{"formula": "(10-10) face of β-Si3N4 with 4.5 × 10¹⁴ NH2/cm² and 4.5 × 10¹⁴ NH/cm²", "case": "recoil ejection of N from the surface, PKA: N with 3 N–Si bonds to the surface, depth from topmost atom: 2.70 Å, E_PKA = 17.59 eV, direction: outward normal, cell: 1.32 nm², temperature: 0 K, one trajectory", "xc": "r2SCAN molecular dynamics", "height gained by the nitrogen atom after 47.71 fs [Å]": 3.51, "height gained by the nitrogen atom after 59.71 fs [Å]": 4.04, "height gained by the nitrogen atom after 71.71 fs [Å]": 4.56}